- Ge4 S6 Se1 Te1 (R3m, no. 160): r2SCAN D(E) averaged from about 0.4 eV below to about 0.4 eV above E_F 0.242 states/eV per atom
- L21 FeCo2Ge, -0.8% [111] uniaxial strain: HSE06 calculated electronic band gap 0.00 eV
- Ni1 S4 Sc2 (C2/m, no. 12): BEEF-vdW (remark: not the ground state; doubtful) CBM effective mass 6.21 m_e
- O4 Pb1 Si1 (P222_1, no. 17): PBEsol softest optical mode frequency at q = 0 (negative if unstable) -63.25 cm^-1